First-principles data

Within HSE06 + SOC, tetragonal GeS (#129) is found to have a undoped Seebeck coefficient with scattering by density of states (600 K) of 499 μV/K and a undoped Seebeck coefficient with scattering by density of states (900 K) of 376 μV/K. trigonal Zr2HfBa3O9 (#164) was studied in r2SCAN, where its formation energy equals -3.62 eV per atom.